Co₃Li₄OF₈ (Cm, #8), +2% biaxial strain in the (100) plane, other dimensions held by PBEsol (remark: doubtful: the gap is so narrow that the bands may be inverted) → electron effective mass 6.79 m_e
Sn₂TiZrBa₄O₁₂ (I4/mmm, #139), +2% biaxial strain in the (100) plane, other dimensions held by PBEsol → mean in-plane stress, positive in tension 6.989 GPa